bare monoclinic HfO2(-111), O atom (bonded to C and Al, and to Hf of the surface) of intact adsorbed AlMe2(OiPr), coverage 0.76 per nm² by r2SCAN+rVV10 → bond length O-C 1.45 Å, bond length O-Al 1.85 Å, bond length O-Hf (to the surface) 2.18 Å, height above the adsorbate-free surface's top heavy atom 0.8 Å
clean (110)-oriented GaAs surface, O atom (bonded to C) of intact adsorbed CO, coverage 0.74 per nm² by r2SCAN+rVV10 → bond length O-C 1.13 Å, height above the adsorbate-free surface's top heavy atom 2.3 Å